{"formula": "GaAs (gallium monoarsenide)", "case": "complex formed by carbon incorporated on the arsenic sublattice and tin incorporated on the gallium sublattice, charge 0, C3v symmetry, local vibrational mode: the highest of 2, 2-fold degenerate", "xc": "HSE06 at r2SCAN's lattice", "harmonic frequency calculated in the 64-atom host supercell with one k-point [cm⁻¹]": 573}
{"formula": "hydroxylated α-cristobalite SiO2(101) (single silanols, 4.9 OH/nm²)", "case": "band of the bend of OH bonded to Si (the higher in wavenumber of 2 such; one mode per cell) at the reacting site before the step Hf-O-H* + AlMe3 → Hf-O-AlMe2* + CH4 (earlier: HfCl4 binds at O-H and loses Cl as HCl, then H2O replaces the grafted group's Cl with OH, releasing HCl (three times)), 1.6 nm² cell", "xc": "rev-vdW-DF2", "remark": "such values missed their lab check in r2SCAN+rVV10", "harmonic vibrational wavenumber ν̃ [cm⁻¹]": 1074}
{"formula": "4H-carborundum", "case": "complex formed by magnesium incorporated on the silicon sublattice and a fluorine interstitial, 4H polytype, charge -1, C1 but nearly Cs symmetry, local vibrational mode: the 2nd highest of 6 found about its light atoms, mostly of atoms other than the defect's F and Mg", "xc": "PBEsol at r2SCAN's lattice", "remark": "the structure changed as it relaxed; further local modes may be missing; may lie within the host's longitudinal optical band", "ω_harm [cm⁻¹]": 976}
{"formula": "bare Mo(110) surface", "case": "band of the rock of CH3 bonded to C (mixed with the twist of CH2 bonded to C and three Mo; the lower in wavenumber of 2 such; one mode per cell) at the reacting site before the step Et* + H* → C2H6 (earlier: C2H6 dissociates at a bond to H), 1.1 nm² cell", "xc": "r2SCAN+rVV10", "remark": "such values missed their lab check in r2SCAN+rVV10", "harmonic vibrational wavenumber ν̃ [cm⁻¹]": 947, "ω_harm (D in place of H) [cm⁻¹]": 700}
{"formula": "hydroxylated (001)-oriented monoclinic HfO2 surface with 7.6 × 10¹⁴ bridging OH/cm²", "case": "band of the antisymmetric Hf-O stretch of O bonded to three Hf (the 2nd highest in wavenumber of 3 such; one mode per cell) at the reacting site before the step O-H* + (O)2HfCl2* → (O)3HfCl* + HCl (earlier: HfCl4 binds at O-H and loses Cl as HCl, then the grafted group loses Cl as HCl to another O-H; one surface proton had also moved), 1.1 nm² cell", "xc": "r2SCAN+rVV10", "remark": "such values missed their lab check in r2SCAN+rVV10", "harmonic vibrational wavenumber ν̃ [cm⁻¹]": 644, "ω_harm (D in place of H) [cm⁻¹]": 648}
{"formula": "2H-tungsten(IV) selenide", "case": "complex formed by chlorine incorporated on the selenium sublattice and a selenium vacancy, 2H polytype, at the measured lattice, charge 0, C1 symmetry, local vibrational mode: the only one", "xc": "HSE06 hybrid DFT", "remark": "may lie within the host's longitudinal optical band", "ω_harm [cm⁻¹]": 327}
{"formula": "GaP (gallium monophosphide)", "case": "complex formed by nitrogen incorporated on the phosphorus sublattice and zinc incorporated on the gallium sublattice, charge -1, C3v symmetry, local vibrational mode: the 2nd highest of 2", "xc": "PBEsol at r2SCAN's lattice", "harmonic frequency calculated in the 64-atom host supercell with one k-point [cm⁻¹]": 440}
{"formula": "clean β-Si3N4(0001) slab", "case": "gain peak (mostly the umbrella of CH3 bonded to Si) in the infrared difference spectrum (after less before, reacting groups only, field normal to the surface, 20 cm-1 line width) of the step SiMe3(NMe2) → SiMe3* + NMe2*, 1.5 nm² cell", "xc": "r2SCAN+rVV10", "remark": "such values missed their lab check in r2SCAN+rVV10; the product may have lower forms", "harmonic vibrational wavenumber ν̃ [cm⁻¹]": 1286}
{"formula": "Si0.5Ge0.5(100), with OH on each dimer's Si and H on its Ge, on alternate sides of the row", "case": "band of the antisymmetric C-H stretch of CH3 bonded to N (the lower in wavenumber of 2 such; 8 modes per cell) at the reacting site after the step O-H* + Hf(NMe2)4 → O-Hf(NMe2)3* + HNMe2, 1.2 nm² cell", "xc": "rev-vdW-DF2", "remark": "one random arrangement of the alloy; the product may have lower forms", "intensity-weighted band center in the harmonic approximation [cm⁻¹]": 2902}
{"formula": "wurtzite GaN", "sg": "P63mc", "case": "Sn on Ga's site next to interstitial F, charge 0, Cs symmetry, local vibrational mode: the 2nd highest of 6, mostly of atoms other than the defect's F", "xc": "r2SCAN meta-GGA", "ω_harm [cm⁻¹]": 797}
{"formula": "bare Ru(0001)", "case": "band of the skeletal bend at CH bonded to two C and Ru (mixed with the Ru-C stretch of CH bonded to two C and Ru; the lower in wavenumber of 2 such; 2 modes per cell) at the reacting site before the step C5H5* + H* → CpH (earlier: CpH dissociates at a bond to H), 1.0 nm² cell", "xc": "rev-vdW-DF2", "remark": "such values missed their lab check in r2SCAN+rVV10", "intensity-weighted band center in the harmonic approximation [cm⁻¹]": 590}
{"formula": "bare Ir(111) surface", "case": "band of the antisymmetric deformation of CH3 bonded to N (mixed with the umbrella of CH3 bonded to N; the lower in wavenumber of 2 such; one mode per cell) at the reacting site after the step Hf(NMe2)4 → Hf(NMe2)3* + NMe2*, 1.0 nm² cell", "xc": "r2SCAN+rVV10", "remark": "such values missed their lab check in r2SCAN+rVV10; the product may have lower forms", "harmonic vibrational wavenumber ν̃ [cm⁻¹]": 1390, "ω_harm (D in place of H) [cm⁻¹]": 1002}
{"formula": "amorphous InGaZnO4 with 6.9 OH/nm²", "case": "band of the bend of OH bonded to Ga and In (the 2nd highest in wavenumber of 3 such; one mode per cell) at the reacting site after the step O-H* + O-AlCl2* → (O)2AlCl* + HCl (earlier: AlCl3 monomer binds at O-H and loses Cl as HCl), 1.2 nm² cell", "xc": "DFT (PBEsol)", "remark": "such values missed their lab check in r2SCAN+rVV10; one small patch, and a learned potential made the glass; other bonds also changed, which the equation doesn't show; the product may have lower forms", "harmonic vibrational wavenumber ν̃ [cm⁻¹]": 987}
{"formula": "CuAu-I ordered InGaAs2", "sg": "P-4m2", "case": "Be on Ga's site, In and Ga in alternate (001) planes (the real alloy is mostly random), charge -1, D2d symmetry, local vibrational mode: the 2nd highest of 2", "xc": "RPBE at r2SCAN's lattice", "harmonic frequency calculated in the 64-atom host supercell with one k-point [cm⁻¹]": 445}
{"formula": "hydroxylated α-Al2O3(0001) with a bridging OH density of 15.3 nm⁻²", "case": "band of the C-H stretch of CH bonded to two C and Ru (the lower in wavenumber of 2 such; 3 modes per cell) at the reacting site after the step Ru(chd)(CO)3 → Ru(chd)(CO)2* + CO (chd = 1,3-cyclohexadiene), 1.4 nm² cell", "xc": "rev-vdW-DF2", "remark": "such values missed their lab check in r2SCAN+rVV10; the product may have lower forms", "intensity-weighted band center in the harmonic approximation [cm⁻¹]": 3032}
{"formula": "Si(100)-(2×1), with one H on each dimer atom", "case": "band of the skeletal bend at CH bonded to two C and Hf (mixed with the bend of CH bonded to two C and Hf; the highest in wavenumber of 3 such; 2 modes per cell) at the reacting site after the step Si-H* + Hf(MeCp)2Me(OMe) → Si-Hf(MeCp)2(OMe)* + CH4, 1.2 nm² cell", "xc": "r2SCAN+rVV10", "remark": "the product may have lower forms", "intensity-weighted band center in the harmonic approximation [cm⁻¹]": 864}
{"formula": "bare Co(0001) surface", "case": "band of the C-H stretch of CH bonded to two C (2 modes per cell) at the reacting site after the step aniline → NHPh* + H* (aniline dissociates at a bond to H), 0.8 nm² cell", "xc": "r2SCAN+rVV10", "remark": "such values missed their lab check in r2SCAN+rVV10; the product may have lower forms", "intensity-weighted band center in the harmonic approximation [cm⁻¹]": 3069, "0→1 transition wavenumber (Morse oscillator estimate) [cm⁻¹]": 2937, "ω_harm (D in place of H) [cm⁻¹]": 2264}
{"formula": "diamond-cubic Ge", "sg": "Fd-3m", "case": "P on Ge's site next to Si on Ge's site, at the measured lattice, charge +1, C3v symmetry, local vibrational mode: the 2nd highest of 3, 2-fold degenerate", "xc": "HSE06 hybrid DFT", "harmonic frequency calculated in the 64-atom host supercell with one k-point [cm⁻¹]": 395}
{"formula": "uncovered MgO(100)", "case": "band of the umbrella of CH3 bonded to Si (2 modes per cell) at the reacting site after the step SiMe3(NMe2) → SiMe3* + NMe2*, 1.4 nm² cell", "xc": "rev-vdW-DF2", "remark": "such values missed their lab check in r2SCAN+rVV10; the product may have lower forms", "intensity-weighted band center in the harmonic approximation [cm⁻¹]": 1242}
{"formula": "monoclinic ZrO2", "sg": "P21/c", "case": "Hf on Zr's site next to Si on Zr's site, charge -1, C1 symmetry, local vibrational mode: the 2nd highest of 2, mainly a stretch of O-Si", "xc": "HSE06 at r2SCAN's lattice", "remark": "its lab check passed, but had no case like this; may lie within the host's longitudinal optical band", "ω_harm [cm⁻¹]": 863}
{"formula": "hydroxylated anatase TiO2(001), with 4.7 terminal OH per nm²", "case": "band of the O-H stretch of OH bonded to Ti (one mode per cell), 1.3 nm² cell", "xc": "r2SCAN+rVV10", "remark": "such values missed their lab check in r2SCAN+rVV10; the real surface's full reconstruction is left out", "harmonic vibrational wavenumber ν̃ [cm⁻¹]": 3787, "0→1 transition wavenumber (Morse oscillator estimate) [cm⁻¹]": 3602, "ω_harm (D in place of H) [cm⁻¹]": 2756}
{"formula": "α-quartz germanium oxide", "case": "complex formed by aluminum incorporated on the germanium sublattice and phosphorus incorporated on the germanium sublattice, charge 0, C1 symmetry, local vibrational mode: the 7th highest of 12, in a phonon gap", "xc": "r2SCAN meta-GGA", "remark": "its lab check passed, but had no case like this; may lie within the host's longitudinal optical band", "ω_harm [cm⁻¹]": 635}
{"formula": "2H-tungsten(IV) sulfide", "sg": "#194", "case": "complex formed by molybdenum incorporated on the tungsten sublattice and a hydrogen interstitial, 2H polytype, at the measured lattice, charge -1, Cs symmetry, local vibrational mode: the highest of 4, mainly a stretch of S-H", "xc": "HSE06 hybrid DFT", "remark": "rough, as the stretch pulls hard on its neighbours", "ω_harm [cm⁻¹]": 1882}
{"formula": "bare Rh(111) surface", "case": "band of the antisymmetric Ti-Cl stretch of Cl bonded to Rh and Ti (one mode per cell) at the reacting site after the step TiCl4 → TiCl3* + Cl*, 1.0 nm² cell", "xc": "DFT (PBEsol)", "remark": "such values missed their lab check in r2SCAN+rVV10; the product may have lower forms", "harmonic vibrational wavenumber ν̃ [cm⁻¹]": 365}
{"formula": "bare Al(111) surface", "case": "band of the C-O stretch of CO bonded to Ru (the lower in wavenumber of 2 such; one mode per cell) at the reacting site after the step Ru(dmbd)(CO)3 → Ru(dmbd)(CO)2* + CO* (dmbd = 2,3-dimethylbutadiene), 1.1 nm² cell", "xc": "r2SCAN+rVV10", "remark": "such values missed their lab check in r2SCAN+rVV10; the product may have lower forms", "harmonic vibrational wavenumber ν̃ [cm⁻¹]": 1960, "ω_harm (D in place of H) [cm⁻¹]": 1960}
{"formula": "bare Ta(110)", "case": "gain peak (mostly the C-H stretch of CH bonded to two C and Ru) in the infrared difference spectrum (after less before, reacting groups only, field normal to the surface, 20 cm-1 line width) of the step RuCp2 → Ru(C5H5)* + C5H5*, 1.2 nm² cell", "xc": "r2SCAN+rVV10", "remark": "such values missed their lab check in r2SCAN+rVV10; the product may have lower forms", "harmonic vibrational wavenumber ν̃ [cm⁻¹]": 3235}
{"formula": "bare TiN(100)", "case": "band of the N-Si stretch of Si bonded to three C and N (mixed with the Ti-N stretch of N bonded to Si and five Ti; motion of the slab's own bonds; one mode per cell) at the reacting site after the step SiMe3Cl → SiMe3* + Cl*, 1.2 nm² cell", "xc": "rev-vdW-DF2", "remark": "such values missed their lab check in r2SCAN+rVV10; the product may have lower forms", "harmonic vibrational wavenumber ν̃ [cm⁻¹]": 731}
{"formula": "otherwise clean Si0.75Ge0.25(001)-2×1", "case": "band of the bend of SiH bonded to three Si (mixed with the bend of SiH bonded to Ge and two Si; 2 modes per cell) at the reacting site before the step H* + H* → H2(g) (at the two atoms of one dimer (Si-H and Si-H)), 2.4 nm² cell", "xc": "rev-vdW-DF2", "intensity-weighted band center in the harmonic approximation [cm⁻¹]": 600}
{"formula": "clean β-Ga2O3(010) slab", "case": "band of the torsion of CH3 bonded to Si (mixed with the rock of CH3 bonded to Si; one mode per cell) at the reacting site after the step SiMe3(NMe2) → SiMe3* + NMe2*, 1.4 nm² cell", "xc": "DFT (PBEsol)", "remark": "such values missed their lab check in r2SCAN+rVV10; the product may have lower forms; less sure, as it couples to atoms that were held", "harmonic vibrational wavenumber ν̃ [cm⁻¹]": 301}
{"formula": "AlAs (aluminium arsenide)", "case": "complex formed by oxygen incorporated on the arsenic sublattice and oxygen incorporated on the arsenic sublattice, charge +2, C2v symmetry, local vibrational mode: the highest of 10 found about its light atoms, shared by the defect's O and O", "xc": "HSE06 at r2SCAN's lattice", "remark": "further local modes may be missing", "harmonic frequency calculated in the 64-atom host supercell with one k-point [cm⁻¹]": 505}